Simulation summary

r²SCAN+rVV10//rev-vdW-DF2 run on reaction Mo(N(CH3)2)4(NH)* + H* → Mo(N(CH3)2)3(NH)* + HN(CH3)2* on Mo/N-terminated β-Mo2N(001) (remark: this method puts whole depositions too far uphill) finished: ΔE of reaction with adsorbates at infinite separation = -0.86 eV
r²SCAN+rVV10//rev-vdW-DF2 run on reaction Hf(N(CH3)2)3N* + H* → Hf(N(CH3)2)2N* + HN(CH3)2* on Hf/N-terminated HfN(100) (remark: this method puts whole depositions too far uphill) finished: ΔE of reaction with adsorbates at infinite separation = 0.92 eV
r²SCAN+rVV10//rev-vdW-DF2 run on surface reaction CNH_ads → NH_ads + C_ads at the Al/Ru-terminated (110) surface of RuAl (remark: not checked against measurements; the slab's lower magnetic state isn't used) finished: ΔE of reaction with adsorbates at infinite separation = -0.76 eV
RPBE//rev-vdW-DF2 run on the reaction Ir(EtCp)(chd)* → Ir(cyclo[CH2CHCHCHCHCH])(EtCp)* + H* on Ir(100), chd: 1,3-cyclohexadiene (remark: this method puts whole depositions too far uphill; an adsorbed state has a lower form, perhaps behind a barrier; an adsorbate's ring lies on the surface, and has nearly left its metal) finished: ΔE of reaction with adsorbates at infinite separation = -2.41 eV
RPBE//rev-vdW-DF2 run on surface reaction CH2NCH_ads → CH2_ads + HCN_ads on Ni2Al3(10-11), Al termination (remark: not checked against measurements) finished: ΔE of reaction with adsorbates at infinite separation = -0.72 eV
optB88-vdW//rev-vdW-DF2 run on the reaction CH3N(CH)CH2CH(CH3)O* + O* → CH3N(C)CH2CH(CH3)O* + OH* on Ni(111) (remark: not checked against measurements) finished: ΔE of reaction with adsorbates at infinite separation = -0.59 eV
r²SCAN on r²SCAN+rVV10 geometries run on a-SiO_x with x = 1.75 (simulation cell: Si40O70), reaction Si-O + H2 → Si-H + H-O of one molecule with one Si-O bond, min. found across such bonds (remark: the same calculation in r2SCAN+rVV10 missed its lab check on reaction energies; the glass is a bond-switching model) finished: ΔE_rxn (vs. free molecule + empty glass, negative = favourable) = 0.49 eV
r²SCAN+rVV10//rev-vdW-DF2 run on the reaction Co(Me-amd)* + O* → Co* + CH3NC(CH3)(O)NCH3* on Co(0001), Me-amd: N,N'-dimethylacetamidinate (remark: this method puts whole depositions too far uphill) finished: ΔE of reaction with adsorbates at infinite separation = 1.38 eV
r²SCAN+rVV10//rev-vdW-DF2 run on the reaction CH3CH2I* → C2H5* + I* on Ru(0001) precovered with 2.9 tmm per nm², 1.02 nm² cell, tmm: trimethylenemethane (remark: not checked against measurements) finished: ΔE of reaction with adsorbates at infinite separation = -1.92 eV
rev-vdW-DF2 run on elementary step cyclo-CH(O)CHCHCHCH* → (Cp)* + O* over Rh(100) (remark: not checked against measurements) finished: ΔE of reaction with adsorbates at infinite separation = -0.80 eV
RPBE//r²SCAN+rVV10 run on clean Ge(001)-2×1, reaction SiH2Cl2(g) → SiHCl2* + H* (dissociative adsorption; SiHCl2 goes to the B atom and H to the Ge atom) at the two atoms of one dimer (bare Ge and bare B), 2.56 nm² cell (remark: not checked against measurements; one fragment hasn't reached its own site; other bonds change too) finished: reaction energy from separated reactants to product = -0.71 eV
r²SCAN+rVV10//rev-vdW-DF2 run on reaction ZrCpCl2* → ZrCpCl* + Cl* on Al-terminated D023-ZrAl3(110) (remark: this method puts whole depositions too far uphill) finished: ΔE of reaction with adsorbates at infinite separation = -0.21 eV
rev-vdW-DF2 run on SiH4* → SiH3* + H* over Si-terminated tetragonal MoSi2(112) in the presence of 2.4 (CH3)3CN per nm², slab cell with a surface area of 1.65 nm² (remark: not checked against measurements) finished: ΔE of reaction with adsorbates at infinite separation = -0.80 eV
optB88-vdW//rev-vdW-DF2 run on reaction SiHCl3* → SiCl3* + H* on Ni-terminated δ-Ni2Si(100) (axes b < a < c) precovered with 2.9 PF3 per nm², slab cell with a surface area of 1.05 nm² (remark: not checked against measurements; the layer rearranges into a higher form than its reference, and a lower one may exist; an adsorbed state may be short-lived; it may split as it lands) finished: ΔE of reaction with adsorbates at infinite separation = -0.49 eV
RPBE//r²SCAN+rVV10 run on otherwise H-covered Si(110), reaction CH3* + H* → CH4(g) (recombinative desorption) at two top atoms that face each other across a trough (Si-CH3 and Ge-H), 1.25 nm² cell (remark: not checked against measurements) finished: energy of the separated products relative to the initial state = 1.17 eV, reaction energy excluding product desorption = 1.22 eV, desorption energy of the gas-phase product = -0.05 eV
RPBE//rev-vdW-DF2 run on surface reaction CCC_ads → C2_ads + C_ads at the Al/Co-terminated (110) surface of CoAl (remark: not checked against measurements; the program warned about an electronic state) finished: ΔE of reaction with adsorbates at infinite separation = 0.18 eV
rev-vdW-DF2 on r²SCAN+rVV10 geometries run on amorphous-phase La2Si2O7, reaction Si-O + H2 → Si-H + H-O of one molecule with one Si-O bond, one scissile bond of 1.64 Å chosen for a low-energy product, 4 O around the attacked Si, 1 Si and 2 La around the leaving O at 96° and 108° to the scissile bond (remark: the same calculation in r2SCAN+rVV10 missed its lab check on reaction energies; a learned potential made the glass; other bonds change too; the search is unsure in glasses with a metal) finished: ΔE_rxn (vs. free molecule + empty glass, negative = favourable) = 0.38 eV
RPBE//rev-vdW-DF2 run on ALD surface step Ti(CH3CH(CH2)O)* → Ti* + CH3CH(CH2)O* on the Si/Ti-terminated Ti5Si3(0001) slab (remark: this method puts whole depositions too far uphill; the program warned about an electronic state) finished: ΔE of reaction with adsorbates at infinite separation = 0.53 eV
r²SCAN+rVV10 run on LiF(100), ligand transfer F* + CF3COOH → CF3COO* + HF, which hands CF3COO to a top Li atom (originally bonded to 5 F), 1.18 nm² slab cell (remark: not checked against measurements; the ligand ends on another atom) finished: energy of reaction between the separated reactants and the separated products = 0.26 eV
r²SCAN+rVV10//rev-vdW-DF2 run on N2H4* → 2 NH2* step on Mo(321) bearing an adlayer of 12.6 NH/nm², slab cell with a surface area of 1.11 nm² (remark: not checked against measurements) finished: ΔE of reaction with adsorbates at infinite separation = -4.31 eV
r²SCAN+rVV10//rev-vdW-DF2 run on the reaction SiH2I2* → SiH2I* + I* on Co/Si-terminated CoSi(100) precovered with 0.6 iPr-dad per nm², 1.56 nm² cell, iPr-dad: 1,4-diisopropyl-1,4-diazabutadiene (remark: not checked against measurements; an adsorbed state may be short-lived; it may split as it lands; the energy of spin polarization is rev-vdW-DF2's; the slab's lower magnetic state isn't used) finished: ΔE of reaction with adsorbates at infinite separation = -0.82 eV
RPBE//r²SCAN+rVV10 run on hydroxylated monoclinic ZrO2(001), with 7.5 bridging OH per nm², reaction O-H* + Ti(NMe2)4 → O-Ti(NMe2)3* + HNMe2 (first ligand exchange), 1.07 nm² cell (remark: not checked against measurements) finished: net energy change from isolated reactants to isolated products = 0.73 eV, energy of reaction ΔEr at the most favourable site studied (reactants and products both separated) = 0.31 eV, ΔE (separated reactants → adsorbed products, before desorption) = 1.57 eV, desorption energy of the gas-phase product = -0.84 eV
RPBE//rev-vdW-DF2 run on reaction Mo((CH3)3CN)2(N(CH3)2)2* → Mo((CH3)3CN)(N(CH3)2)2* + (CH3)3CN* on Si-terminated Mo3Si(110) (remark: this method puts whole depositions too far uphill) finished: ΔE of reaction with adsorbates at infinite separation = -1.24 eV
HSE06-D3(BJ)//r²SCAN+rVV10 run on GaN(0001) with 0.75 ML F (relative to top-layer Ga), etch step *GaF + *N + HF(g) + HF(g) → *GaF-F + *N-H + HF(g), where F is shared with Ga (HF splitting its H-F bond over GaF and N, with a second HF as the proton's relay), initial first coordination shell of one N: four Ga neighbors at 1.95, 1.97, 1.98, 1.99 Å, in-plane cell area 1.05 nm² (remark: not checked against measurements; other bonds change too; the polar slab has an unscreened field) finished: energy of reaction between the separated reactants and the separated products = -0.64 eV